GGA-PBEsol run on NbZrSr2O6 (P21/c) finished: mass density = 5.69 g/cc, DOS(EF) = 0.24 per eV per atom
r2SCAN+rVV10 run on VAgRb2Se4 (Fddd) finished: mass density = 4.45 g/cc, cohesive energy of the solid = 3.58 eV atom⁻¹